Computed values

## SnO2 (P42/mnm) with W on 2.08% of the Sn sites (5.7×10²⁰ cm⁻³), periodic array of neutral dopants, at the undoped r2SCAN lattice, no spin-orbit coupling
LAK on r2SCAN geometries results
remark: not checked against measurements
mean energy of the second-lowest majority-spin W d level in the conduction band (above the valence band edge): 3.39 eV
bottom of the second-lowest majority-spin W d level in the conduction band (above the valence band edge): 3.24 eV
top of the second-lowest majority-spin W d level in the conduction band (above the valence band edge): 3.47 eV
filling of the second-lowest majority-spin W d level in the conduction band: 0.0 %
share on W of the second-lowest majority-spin W d level in the conduction band: 71 %

## SnO2 (P42/mnm) with a substitutional tungsten concentration of 1.1×10²¹ cm⁻³ (4.17% of the tin positions), periodic neutral impurities, r2SCAN lattice of the undoped host, spin-orbit coupling neglected
TASK on r2SCAN geometries results
remark: not checked against measurements; dopant states pin the Fermi level, so the carrier count is an estimate
mean energy of the second-lowest majority-spin W d level in the conduction band (above the valence band edge): 4.06 eV
bottom of the second-lowest majority-spin W d level in the conduction band (above the valence band edge): 4.04 eV
top of the second-lowest majority-spin W d level in the conduction band (above the valence band edge): 4.08 eV
filling of the second-lowest majority-spin W d level in the conduction band: 0.0 %
share on W of the second-lowest majority-spin W d level in the conduction band: 71 %